Computed values

formula, symmetry, theory, calculated minimum direct energy gap [eV]
AlBN2, P-6m2, rSCAN, 2.797